According to DFT-PBEsol, O atoms randomly occupying interstitial sites in Al3Ni2 [No. 164] (3.0 per 100 lattice sites, begun near sites of Ni, with those atoms pushed between the sites instead) (remark: not fully relaxed) has a ΔE per interstitial when the relaxation is started instead from the site chosen by a machine-learned potential of 0.80 eV and a per-interstitial energy change if relaxed from the site found by a DFT search instead of 0.70 eV.